formula & case & theory & remark & ¹⁴N isotropic hyperfine coupling constant [MHz] & ¹⁴N dipolar HFCC A_dip (A∥ = A_iso + 2A_dip) [MHz] & ¹⁴N nuclear quadrupole coupling constant [MHz] & local spin population from Voronoi analysis [electrons] \\
\hline
2H-AlN & Ni incorporated on the Al sublattice (Ni_{Al}), charge +1, spin 1, about C3v symmetry, nucleus: N with 1 Ni at 1.89 Å and 3 Al at 1.90 to 1.94 Å, 1.89 Å from the atom with the most spin, mean of 3 alike & DD-PBE0 on HSE06 geometries & may be spin-contaminated & 10.9 & 4.40 & 1.82 & 0.199 \\